DFT results

According to DFT (r2SCAN), RbCdAs in P4/nmm has a bulk modulus of 26 GPa. According to DFT (r2SCAN), Hf2BBi2 in R-3m has a formation energy of -0.46 eV/atom. According to DFT (PBEsol), the (0001) surface of LiMgPtGa in P-3m1 has a work function of 2.87 eV. At the hybrid DFT (HSE06) level, Na2LiNbO4 in P2/c shows a calculated least direct gap of 5.76 eV and a calculated band gap with spin-orbit coupling of 5.67 eV. According to DFT (r2SCAN), MgZr3N (111) in Pm-3m has a surface energy of 1.90 J/m2. According to DFT (r2SCAN), NaCaSbO4 in P21/c has a bulk modulus of 72 GPa. At the DFT (r2SCAN) level, the (112) surface of LaAlSi in I41md (remark: on the Si side of (112), nearest to Al and Si) shows an energy of H2's fragments side by side in r2SCAN of -0.74 eV. According to DFT (r2SCAN), the (11-1) surface of ZnTeO4 in P21/c has an ionization potential of 7.69 eV.